Calculated properties

[r²SCAN + transition-state theory with r²SCAN vibrations] the Ti vacancy on Si/Ti-terminated C49 TiSi2(001), ideal cut (remark: this method missed its lab check on pure metals' adatoms; a lower path may exist; a lower form of the defect may exist; may not be converged with the cell's size; uses lower magnetic states in which it wasn't relaxed; this ideal face wouldn't be stable in equilibrium): log10 of the surface mass-transport diffusivity δD (cm³/s) at 100 °C along [100], stoichiometric crystal = -46.6, log10 of the surface mass-transport diffusivity δD (cm³/s) at 300 °C along [100], stoichiometric crystal = -33.0, log10 of the surface mass-transport diffusivity δD (cm³/s) at 400 °C along [100], stoichiometric crystal = -29.2
[r²SCAN+rVV10 + spin-orbit coupling] copper atom replacing gallium in a free-standing GaS monolayer (remark: such values missed their lab check): acceptor ionization energy (0/-1) = 1.44 eV, (0/-1) defect level below the bottom of the conduction band = 1.36 eV, charge-state transition energy E(0/-1) on the absolute vacuum scale = -5.05 eV, (-1/-2) defect level above the top of the valence band = 2.64 eV, (-1/-2) defect level below the bottom of the conduction band = 0.16 eV, charge-state transition energy E(-1/-2) on the absolute vacuum scale = -3.85 eV
[CCSD(T) with measured sublimation enthalpies and rev-vdW-DF2's formation energy of the solid] reaction 6 Al(CH3CH(CH2)CH3)3(g) + Ru(chd)(CO)3(g) → RuAl6(s) + C6H6(g) + 9 CH3CH(CH3)CH3(g) + 9 CH3C(CH2)CH3(g) + 3 CO(g) + H2(g), chd: 1,3-cyclohexadiene: reaction enthalpy at 298 K = -0.50 eV
[RPBE on r²SCAN geometries] CoSi2 (Fm-3m), Cu_Si (remark: not checked against measurements): dissolution energy of Cu with elemental bulk Cu and Si as reference states = 1.47 eV